Crystal	Case	Theory	Shortest bond from adsorbate O to surface Cu [Å]
OCH3 adsorbed on bare Cu(111)	coverage 1.14 per nm², intact	rev-vdW-DF2	2.02